With r2SCAN, we obtain for a Ga atom (bonded to 4 O; to 5 O without the defect; 3.94 Å from the defect) at an O vacancy with one H 2.1 Å away (charge -1; as H on metal; the missing O was bonded to 3 Ga; the metals nearest to the vacant site are Ga at 1.5 Å, Ga at 1.7 Å, Ga at 2.5 Å, Ga at 3.5 Å and Zn at 3.5 Å) in a-GaZnO (Ga:Zn = 5:1) (remark: such values missed their lab check; a learned potential made the glass; metals trap two of the electrons) a ⁷¹Ga quadrupolar coupling constant C_Q of 13.5 MHz and an EFG asymmetry parameter η of 0.66.
With HSE06 on r²SCAN geometries, we obtain for a Ga atom (with a share of the trapped electrons; neighbours O at 1.86, 1.93 and 1.98 Å; nearest metal Ga at 2.44 Å; 1.39 Å from the defect) at an O vacancy with one H 3.0 Å away (charge -1; as H on metal; the missing O was bonded to 3 Ga; the metals nearest to the vacant site are Ga at 1.4 Å, Ga at 1.7 Å, Ga at 2.2 Å, Ga at 3.5 Å and Ga at 3.5 Å) in a-InGaO (In:Ga = 1:5) (remark: such values missed their lab check; a learned potential made the glass; metals trap two of the electrons, and in HSE06 such forms are almost never as stable as charge +1; includes a lasting rearrangement of the glass; the sign means little, as η is near 1) a ⁷¹Ga quadrupolar coupling constant C_Q of -21.5 MHz and an EFG asymmetry parameter η of 0.90.
With r²SCAN with semicore states, we obtain for a Ga atom (bonded to 5 O at 1.85 to 1.98 Å) in non-crystalline In–Ga–Zn oxide with [In]:[Ga]:[Zn] = 1:4:1 (melt-quench model no. 3, without defects) (remark: such values missed their lab check; a learned potential made the glass) a ⁷¹Ga quadrupolar coupling constant C_Q of 19.6 MHz.
With LAK on r²SCAN geometries, we obtain for a Ga atom (bonded to 4 O; 2.87 Å from the defect) at interstitial H (charge -1; as a hydroxyl; nearest metals Ga at 2.4 Å, Ga at 2.6 Å, In at 2.7 Å, Ga at 2.9 Å and In at 2.9 Å) in a-InGaO (In:Ga = 1:2) (remark: such values missed their lab check; a learned potential made the glass; metals trap two of the electrons, and in HSE06 such forms are almost never as stable as charge +1; includes a lasting rearrangement of the glass; the sign means little, as η is near 1) a ⁷¹Ga quadrupolar coupling constant C_Q of -11.9 MHz.
Calculations on a Ga atom (bonded to 4 O; to 5 O without the defect; 2.22 Å from the defect) at an O vacancy holding one H (charge +1; as H on metal; the missing O was bonded to 3 Ga; nearest metals Ga at 1.9 Å, Ga at 2.2 Å, Ga at 2.6 Å, Ga at 2.7 Å and Ga at 2.9 Å) in glassy Ga₂O₃ with r2SCAN (remark: such values missed their lab check; a learned potential made the glass) yield a ⁷¹Ga quadrupolar coupling constant C_Q of 28.4 MHz and an EFG asymmetry parameter η of 0.22.
Calculations on a Ga atom (bonded to 4 O; 3.47 Å from the defect) at interstitial H (charge -1; as a hydroxyl; nearest metals Ga at 2.5 Å, Ga at 2.5 Å, Ga at 2.6 Å, Ga at 3.0 Å and Ga at 3.1 Å) in a-GaZnO (Ga:Zn = 2:1) with HSE06 on r²SCAN geometries (remark: such values missed their lab check; a learned potential made the glass; metals trap two of the electrons; includes a lasting rearrangement of the glass; the sign means little, as η is near 1) yield a ⁷¹Ga quadrupolar coupling constant C_Q of -14.8 MHz.
Calculations on a Ga atom (bonded to 4 O; 3.25 Å from the defect) at an O vacancy with one H 3.0 Å away (charge -1; as H on metal; the missing O was bonded to 2 Ga and 1 Zn; the metals nearest to the vacant site are Zn at 1.8 Å, In at 2.0 Å, In at 2.5 Å, Ga at 3.3 Å and Ga at 3.5 Å) in non-crystalline In–Ga–Zn oxide with [In]:[Ga]:[Zn] = 2:3:1 with LAK on r²SCAN geometries (remark: such values missed their lab check; a learned potential made the glass; metals trap two of the electrons, and in HSE06 such forms are almost never as stable as charge +1; includes a lasting rearrangement of the glass) yield a ⁷¹Ga quadrupolar coupling constant C_Q of 19.9 MHz.